crystal  space group  system  functional  remark  result  observed
Co<sub>2</sub>AlGe<sub>2</sub>  P3m1  -  r2SCAN+rVV10  -  density 7.40 g/cm³; energy above competing phases 39 meV/atom; cohesive energy 4.60 eV/atom; states at Fermi level 0.29 per eV per atom  -
Cu2Ti3O8  C2/m  -  r2SCAN+U  -  shear modulus 67 GPa; Young's modulus 175 GPa  -
Bi<sub>2</sub>OSe<sub>2</sub>  P4/nmm  temperature: 600, bands: hse06, carriers: electrons, doping: 19  phonons at Γ and the response to a field (r2SCAN+rVV10)  -  polar phonon's effective energy 21 meV  -
CuNi<sub>3</sub>O<sub>4</sub>  I4/mcm  -  r2SCAN+U+rVV10  -  formation energy -1.10 eV per atom  -
beta-indium(II) selenide  P6<sub>3</sub>/mmc  (0001) slab  r2SCAN+rVV10  -  ionization energy 5.94 eV  -
Na<sub>2</sub>In<sub>2</sub>Bi<sub>2</sub>Sb<sub>5</sub>As  Pmn2<sub>1</sub>  -  Boltzmann equation in r2SCAN  -  share of the lattice thermal conductivity that is tunnelling between modes at 300 K by the Boltzmann equation in r2SCAN 14.44 %; ratio of the best direction's lattice thermal conductivity to the worst's at 300 K by the Boltzmann equation in r2SCAN 4.21; lattice thermal conductivity in its worst direction at 300 K by the Boltzmann equation in r2SCAN 0.34 W/(m K); mean width of the phonons, as a share of their frequency, at 300 K by the Boltzmann equation in r2SCAN 4.58 %; mean lattice thermal conductivity at 300 K by the Boltzmann equation in r2SCAN 0.71 W/(m K)  -
Be<sub>2</sub>GeSiN<sub>4</sub>  I-42m  (102) slab  DFT-r2SCAN  -  surface energy 2.51 J/m²  -
In<sub>4</sub>C<sub>6</sub>Te<sub>5</sub>  R3m  -  r2SCAN+rVV10  -  magnetic moment 0.00 μB per atom  -
CsIn3Te4  C2/c  -  r2SCAN+rVV10  -  bulk modulus 15 GPa  -
dipotassium ferrate  Pnma  -  DFT-HSE06  the magnetic order is undecided  largest atomic moment 1.42 μB; magnetisation 0.00 T; lead of parallel spins over the best other order -1 meV per magnetic atom  -
ZnAlON  Pmc2<sub>1</sub>  -  DD-r2SCANH with spin-orbit coupling  -  calculated band gap 4.40 eV  -
MgNb<sub>2</sub>O<sub>4</sub>  Pnnm  gap: G0W0, wavelength: 1550, thickness: 500  an independent-particle absorption spectrum (r2SCAN, shifted to G0W0's gap)  -  calculated height of the onset of absorption above the band gap 0.10 eV; refractive index at 1550 nm 2.81; birefringence at 1550 nm 1.006  -
LiMg<sub>3</sub>Pd<sub>3</sub>GeSb<sub>2</sub>  Imm2  -  r2SCAN+rVV10  -  least plasma energy over polarisations 4.37 eV; ratio of the second-greatest to the greatest of the three principal plasma energies 0.96; share of sunlight that a flat surface absorbs 40 %; transmittance of daylight through a film 10 nm thick 76 %; plasmonic quality −ε1/ε2 at 633 nm 0.77; reflectance at 633 nm 45 %  -
Cu<sub>4</sub>CdZnO<sub>8</sub>  I-4m2  -  DFT-HSE06  -  calculated least direct gap 2.51 eV  -
Lu5Zr2TiN8  C2/m  -  DFT-r2SCAN  -  magnetic moment 0.00 μB per atom  -
LiSn<sub>2</sub>S<sub>4</sub>  Fd-3m  -  r2SCAN+rVV10  -  volume 21.7 Å³ per atom  -
Ba3CaTe2S3  P63/m  -  DFT-HSE06  -  calculated least direct gap 1.32 eV  -
NaLiMg<sub>2</sub>Al(PO<sub>4</sub>)<sub>3</sub>  Iba2  -  r2SCAN, of the electrons alone, at long wavelengths  -  refractive index 1.646; birefringence 0.008  -
Rb<sub>4</sub>Au<sub>3</sub>Br  Im-3m  carriers: holes  PBEsol, with the gap widened to HSE06's  -  electronic permittivity with the gap widened to HSE06's 4.8; static permittivity with the gap widened to HSE06's 9.7  -
ZnMn<sub>2</sub>O<sub>3</sub>  Imm2  -  r2SCAN+U  -  magnetic moment 0.00 μB per atom  -
Ra<sub>2</sub>HgSn  Pmma  -  DFT-r2SCAN  -  shear modulus 9 GPa; Young's modulus 23 GPa  -
rock-salt tantalum(IV) carbide  -  -  DFT-r2SCAN  -  density 14.43 g/cm³; energy above competing phases -30 meV/atom; cohesive energy 8.44 eV/atom; states at Fermi level 0.30 per eV per atom  density = 14.4 g/cm³ (face-centred cubic, theoretical density), cohesive energy = 8.46 eV per atom (NaCl type)
Al<sub>3</sub>BS<sub>6</sub>  P2<sub>1</sub>/c  (011) slab  DFT-r2SCAN  -  ionization energy 6.37 eV  -
zinc-blende gallium mononitride  -  start: r²SCAN  GW (G₀W₀@r2SCAN)  -  calculated band gap 3.32 eV  band gap = 3.3 eV (cubic)